Calculated properties

MgRb₂SiTe₄ (space group I4̄2m)
functional: HSE06
calculated E_g: 2.2 eV

PHS2 (space group Pna21)
functional: TASK
calculated direct–fundamental bandgap difference (TASK): 0.04 eV